1. gaseous AlBr3(NHMe2)⁻, doublet, anion of: tribromo(dimethylamine)aluminium: ωB97X-D3(BJ) ∠(Br–Al–N)_max 96 °